When Y6Pt5Au in No. 65 is calculated with DFT (r2SCAN), the plasma frequency is 6.16 eV, the Fermi-surface rms average of vF is 7.60 ×10⁵ m/s, the bulk resistivity × electron mean free path is 10.1 ×10⁻¹⁶ Ω m², the minimum plasma frequency is 6.03 eV, the ωp,max is 6.25 eV and the electrical resistivity times electron mean free path (ρ·λ) for transport along the best axis is 9.85 ×10⁻¹⁶ Ω m².